DFT results

- gaseous Mo(OMe)4⁻, quartet, anion of: tetramethoxomolybdenum: PBE0-D3(BJ)//ωB97X-D3(BJ) (remark: a ground state's spin is unsure) electronic energy of the doublet relative to the quartet 0.26 eV
- amorphous InGaZnO4, O atom (bonded to 1 In, 1 Ga and 1 Zn; 2.88 Å from the defect) at an O vacancy holding one H (charge +1; as H on metal; the missing O was bonded to 2 In, 1 Ga and 1 Zn; nearest metals Ga at 2.0 Å, In at 2.3 Å, Zn at 2.3 Å, In at 2.4 Å and Zn at 3.3 Å): HSE06 on r2SCAN geometries (remark: such values missed their lab check; a learned potential made the glass) quadrupole coupling C_Q of ¹⁷O 4.45 MHz
- Al in Fm-3m, under a constant hydrostatic pressure of 8 GPa, in tension along [111], other stresses relaxed, stress and strain counted from the hydrostatic state: r²SCAN (remark: past the first instability in r2SCAN) volume change (at 35% tensile strain) 24.3 %
- missing O atom near the interface of SiO$_{2}$ with 4H-SiC(11-20), z = 3.9 Å into a-SiO$_{2}$ (z = 0 at interface 1), bonding neighbors: 2 Si: HISS (remark: one site in one model; one charge is only metastable; the same calculation in HSE06 missed its lab check) transition level above valence band of 4H-SiC (+1/0) -1.13 eV
- densified a-SiO$_{2}$, reaction Si-O + HF → Si-F + H-O of one molecule with one Si-O bond, one bond chosen for product stability, 1.64 Å long, coordination 4 O at the attacked Si and 2 Si at the leaving O, angle at that O 123°: rev-vdW-DF2 on r2SCAN+rVV10 geometries (remark: barely checked against measurements; the glass is a bond-switching model; probably about 0.2 eV too low, to judge by coupled cluster on molecules; a higher saddle may lie on the way) transition-state energy (relative to the free gas and the empty glass) 0.64 eV, activation barrier (from the molecule's lowest state beside the bond) 0.45 eV
- Lu2Ni2In in Cmmm, r2SCAN structure, axes c < a < b: r2SCAN+SOC + Boltzmann transport with a constant mean free path (remark: not checked against measurements) transverse orbital magnetoresistance Δρ/ρ (averaged over three axes, with field times mean free path at 100 T nm) 1.8 %, transverse orbital magnetoresistance Δρ/ρ (averaged over three axes, with field times mean free path at 1000 T nm) 47 %, longitudinal orbital magnetoresistance Δρ/ρ (averaged over three axes, with field times mean free path at 100 T nm) 0.64 %, longitudinal orbital magnetoresistance Δρ/ρ (averaged over three axes, with field times mean free path at 1000 T nm) 14 %
- antiperovskite Ni$_{3}$InN, geometry optimized at the r²SCAN level: HSE06 + Boltzmann transport with a constant relaxation time (remark: the same calculation in r2SCAN missed its lab check on Hall coefficients for a constant mean free path) ordinary weak-field Hall coefficient at 295 K (negative if electron-like) 6.23 ×10⁻¹⁰ m³/C
- amorphous Ga-Zn oxide (Ga:Zn = 1:1), O atom (bonded to 1 Ga and 3 Zn; 3.15 Å from the defect) at an O vacancy (charge +2; the missing O was bonded to 1 Ga and 3 Zn; nearest metals Zn at 2.0 Å, Zn at 2.3 Å, Zn at 2.5 Å, Ga at 3.2 Å and Ga at 3.2 Å): r²SCAN (remark: such values missed their lab check; a learned potential made the glass; includes a lasting rearrangement of the glass) quadrupole coupling C_Q of ¹⁷O -2.30 MHz, field-gradient asymmetry η 0.64
- corundum-type gallia, point defect Cr$_{Ga}$: r2SCAN with HSE06 band edges (remark: less sure for a partly filled d or f shell; the host's gap may be too narrow; this method missed its lab check) transition level above valence band (+3/+2) 0.90 eV, transition level below conduction band (+3/+2) 3.73 eV, transition level above valence band (+2/+1) 1.23 eV, transition level below conduction band (+2/+1) 3.41 eV, transition level above valence band (+1/0) 1.90 eV, transition level below conduction band (+1/0) 2.73 eV
- Mo (110), bare, tricarbonyl(cycloheptatriene)molybdenum adsorbed on a full inhibitor layer of acetylacetone (enol) (bound by Hacac → C5H7O2* + ½ H2; 3.3 per nm²), less one molecule per cell,, A = 1.54 nm², P = 10 Pa: transition-state theory on r2SCAN+rVV10 (remark: not checked against measurements; with estimated vibrations) log10 of the equilibrium fractional coverage by the intact molecule, ignoring reactions (250 °C) -0.6
- isolated neutral Kr–Cs diatomic system, in the lowest electronic state located: scalar-relativistic r2SCAN highest occupied orbital energy (0.7 Å apart) -2.97 eV, highest occupied orbital energy (0.8 Å apart) -2.61 eV, highest occupied orbital energy (0.9 Å apart) -2.32 eV, highest occupied orbital energy (1 Å apart) -2.01 eV, highest occupied orbital energy (1.1 Å apart) -2.70 eV, highest occupied orbital energy (1.2 Å apart) -2.86 eV
- amorphous gallium-zinc oxide (5:1 Ga:Zn), Ga atom (neighbours O at 1.79, 1.79 and 1.83 Å; nearest metal Ga at 2.73 Å; 1.98 Å from the defect) at an O vacancy holding one H (charge 0; as H on metal; the missing O was bonded to 2 Ga and 1 Zn; nearest metals Ga at 1.8 Å, Ga at 2.0 Å, Zn at 2.4 Å, Ga at 3.1 Å and Ga at 3.1 Å): LAK on r2SCAN geometries (remark: not checked against measurements; a learned potential made the glass; the isotropic part lacks core polarization; this form is never the stable one in HSE06) isotropic ⁶⁹Ga hyperfine coupling 495 MHz, principal ⁶⁹Ga hyperfine value (smallest in size) 433 MHz, principal ⁶⁹Ga hyperfine value (middle in size) 436 MHz, principal ⁶⁹Ga hyperfine value (largest in size) 617 MHz
- one He atom on unsupported monolayer graphene containing a six-atom ring vacancy with substitutional O at its 6 edge sites: HSE06-D3(BJ) on r2SCAN+rVV10 geometries (remark: r2SCAN+rVV10 missed its lab check on the few such cases measured) adsorption energy (in its physisorption well, negative if bound) -0.025 eV
- La-doped β-Ga$_{2}$O$_{3}$ (C2/m, 8.33% of Ga sites substituted, 3.2×10²¹ cm⁻³), charge-neutral periodic doping, site bonded to 6 oxygen atoms, cell fixed to the undoped r2SCAN lattice, no spin-orbit interaction: TASK on r2SCAN geometries (remark: not checked against measurements) mean energy of the La f level in the conduction band (above the valence band edge) 7.73 eV, bottom of the La f level in the conduction band (above the valence band edge) 7.04 eV, top of the La f level in the conduction band (above the valence band edge) 8.8 eV, filling of the La f level in the conduction band 0.0 %, share on La of the La f level in the conduction band 77 %
- the reaction Ta((CH3)3CN)(N(CH3)2)2(NH)* → Ta((CH3)3CN)(N(CH3)2)2N* + H* on N-terminated ε-TaN(10-11): optB88-vdW//rev-vdW-DF2 (remark: the same calculation in rev-vdW-DF2 missed its lab check) activation barrier from the adsorbed reactant 0.93 eV
- gas-phase reaction ZnCl(NEt2) → ZnHCl + EtN=CHMe: ωB97M-V//PBE0-D3(BJ) (remark: not checked against measurements) reaction enthalpy at 298 K 79.2 kJ/mol, Gibbs energy of reaction at 298 K and 1 bar 31 kJ/mol, Gibbs energy of reaction at 500 K and 1 bar -5 kJ/mol, Gibbs energy of reaction at 700 K and 1 bar -41 kJ/mol
- β-Si3N4(0001) with 6.0 NH2 and 6.0 NH per nm², F atom (in F4H2MoN; bonded to Mo) of the adsorbed product of the step N-MoF5* + NH3 → N-MoF4(NH2)* + HF (earlier: MoF6 binds at N-H and loses F as HF), coverage 0.67 per nm²: PBEsol ΔSCF on r2SCAN+rVV10 geometries (remark: not checked against measurements; the product may have lower forms; less sure, as electrons probably drifted into a level that the hole pulls down) core-level F 1s binding-energy shift (relative to F bonded to Mo in gaseous MoF6) -6.09 eV
- electron-induced heterolytic cleavage MnCl(CO)4 → Mn(CO)4⁺ + Cl⁻ in the gas phase: r2SCAN-D4//ωB97X-D3(BJ) (remark: not checked against measurements; a ground state's spin is unsure) thermochemical threshold energy at 0 K 8.15 eV
- Cu$_{2}$O(100) with 5.6 bridging OH/nm² (model of native copper oxide), reaction O-H* + HfCl4 → O-HfCl3* + HCl at a full inhibitor layer of acetic acid (bound by AcOH + OH* → C2H3O2* + H2O; 5.6 per nm²), less one molecule per cell,, 1.43 nm² supercell: r2SCAN+rVV10 (remark: not checked against measurements) reaction energy (from the separated reactants to the separated products) -1.10 eV
- wurtzite GaN in P63mc, interstitial O, net spin 1 μB at charge -1 and 0 μB at charge -2, in a metastable form at charge -2: HSE (remark: one charge is never the lowest (negative U); from an extrapolated curve; such barriers missed their lab check, and real ones can be far lower) classical capture barrier from the configuration-coordinate curves (hole capture at charge -2) 0.97 eV
- gas-phase WF6···AlCl3 adduct formed prior to ligand exchange to WClF5 and AlCl2F, calculated as a singlet: ωB97M-V//ωB97X-D3(BJ) (remark: not checked against measurements) enthalpy at 298 K relative to the separated reactants -38.0 kJ/mol
- diamond cubic Si in Fd-3m, Al on Si's site next to interstitial Fe, charge 0, spin 3/2, about Cs symmetry, nucleus: Fe with 9 Si at 2.45 to 2.80 Å and 1 Al at 2.46 Å, part of the defect and with the most spin: HSE (remark: transition-metal guests' couplings missed their lab check; the orbital term is left out, and may be large) principal ⁵⁷Fe hyperfine value (smallest in size) -10.3 MHz, principal ⁵⁷Fe hyperfine value (middle in size) -16.5 MHz, principal ⁵⁷Fe hyperfine value (largest in size) -17.6 MHz, core-polarization part of the isotropic ⁵⁷Fe hyperfine coupling -30.0 MHz
- clean RuAl(110), surface Al atom (bonded to 6 Ru and 4 Al, and to Cl of the adsorbate; 0.1 Å below the adsorbate-free surface's top heavy atom; one of 2 alike) beside reacted InCl3 (split into ClIn (on Ru) and 2 × Cl (on Al and Ru)), at a coverage of 1.00/nm²: r2SCAN+rVV10 (remark: other products may be lower) shortest bond length Al-Ru 2.51 Å, longest bond length Al-Ru 2.64 Å, shortest bond length Al-Al 2.90 Å, longest bond length Al-Al 2.98 Å, bond length Al-Cl (to the adsorbate) 2.42 Å
- O dangling bond (backed by one Si) near the interface of SiO2 on Si0.75Ge0.25(001) strained to Si, 5.3 Å into the amorphous SiO2 from interface 1, total charge 0, reaction: O-H + H′2 → O-H′ + HH′: r2SCAN+rVV10 + transition-state theory with a kT/h prefactor (remark: one path at one site in one model; the reactants have a lower arrangement; the same calculation in HSE06 missed its lab check) log10 of the zero-point-corrected forward rate per second (at 125 °C) -20.8, log10 of the zero-point-corrected forward rate per second (at 400 °C) -6.8
- gas-phase reaction MoI4 → MoI3 + I: optB88-vdW//PBE0-D3(BJ) (remark: not checked against measurements) reaction enthalpy at 298 K 250.0 kJ/mol
- gaseous Ru(O2CH)2, name: bis(formato)ruthenium: CCSD(T)//ωB97X-D3(BJ) (remark: not checked against measurements; a ground state's spin is unsure) adiabatic electron affinity 1.47 eV, anion vertical detachment energy 1.58 eV
- P-doped amorphous SiO2 (PSG) with eight Si atoms for every P atom (simulation cell Si$_{32}$P$_{4}$O$_{74}$), reaction P-O + HF → P-F + H-O of one molecule with one P-O bond, for cleavage of one typical 1.57 Å bond between the P under attack (bound to 4 O) and the departing O (bound to 1 P and 1 Si, bond angle 132°): r2SCAN+rVV10 (remark: this method missed its lab check on reaction energies; the glass is a bond-switching model) reaction energy (from the free gas and the empty glass, negative if favourable) -0.13 eV
- ZrO$_{2}$ in the tetragonal P42/nmc structure with Gd replacing 18.8% of the cations, charge-balanced by vacancies on 4.69% of the O sites, fully relaxed Zr$_{26}$Gd$_{6}$O$_{61}$ supercell, one special quasi-random structure: LDA (remark: the same calculation in r2SCAN+rVV10 missed its lab check; the polar phase is strongly distorted; a more distorted form of the stress-free polar phase is lower; nearer to cubic than to tetragonal) energy relative to the polar Pca21 phase -87.2 meV per formula unit
- ZnMe2 adsorbed on bare W(110), molecularly adsorbed at 0.88 per nm²: r2SCAN+rVV10 (remark: at best metastable, as a reacted form is lower in r2SCAN+rVV10) net Bader charge on the adsorbate -0.32 e, work function change on adsorption -0.47 eV
- Cu with native oxide, represented by Cu$_{2}$O(100) bearing 5.6 bridging OH/nm², compared to SiOCH-like methylated a-SiO$_{2}$ bearing 2.8 Si-CH$_{3}$/nm² and 1.4 OH/nm², initial uptake of bis(ethylcyclopentadienyl)ruthenium after the inhibitor (dimethylamino)trimethylsilane (100 Pa; a full layer wherever it stays), at 10 Pa precursor: transition-state theory on optB88-vdW//r2SCAN+rVV10 (no better than guessing on published processes) (remark: r2SCAN+rVV10 missed its lab check on sticking probabilities; first steps on ideal surfaces, not a film's selectivity; one patch of a glass that a learned potential made; the slab may have a lower form; this approach missed its lab check on selectivity; uptake on oxidised Cu is rough) log10 of the uptake rate on oxidised Cu over that on SiOCH (150 °C) -10.9, log10 of the uptake rate on oxidised Cu over that on SiOCH (250 °C) -9.1, log10 of the uptake rate on oxidised Cu over that on SiOCH (350 °C) -7.7
- amorphous In-Ga-Zn oxide (In:Ga:Zn = 1:3:2), Zn atom (bonded to 4 O; 3.50 Å from the defect) (the lower in coupling of 2 such) at an O vacancy holding one H (charge -1; as H on metal; the missing O was bonded to 3 Ga; nearest metals Ga at 1.4 Å, In at 2.1 Å, Zn at 2.4 Å, Ga at 3.3 Å and Ga at 3.4 Å): LAK on r2SCAN geometries (remark: such values missed their lab check; a learned potential made the glass; metals trap two of the electrons, and in HSE06 such forms are almost never as stable as charge +1) quadrupole coupling C_Q of ⁶⁷Zn 14.6 MHz
- clean MgO(100), surface Mg atom (bonded to 5 O; 2.2 Å below the adsorbate-free surface's top heavy atom) beside intact adsorbed SiH2Cl2, at a coverage of 0.71/nm²: r2SCAN ΔSCF on r2SCAN+rVV10 geometries (remark: its lab check passed, but had no case like this; a bond of the surface opens) core-level Mg 2p3/2 binding-energy shift (relative to the substrate's own line) 0.49 eV, initial-state part of the Mg 2p3/2 shift (relative to the substrate's own line) 0.49 eV, final-state (screening) part of the Mg 2p3/2 shift (relative to the substrate's own line) 0.00 eV